Task: estimate the rev-vdW-DF2 result for Sb incorporated on the Te sublattice (Sb_Te) in WSeTe [Pnnm, no. 58] (substitution level 1/8).
Answer: calculated largest energy gap near the Fermi level 0.690 eV and calculated E_gap (HOMO-LUMO) 0.000 eV

Q: What does DFT-PBE give for W incorporated on the Mo sublattice (W_Mo) in MoGeSi [I4mm, no. 107] (substitution level 1/9) (remark: doubtful: it includes the strain energy of another functional's geometry)?
A: The energy of substitution is 0.55 eV.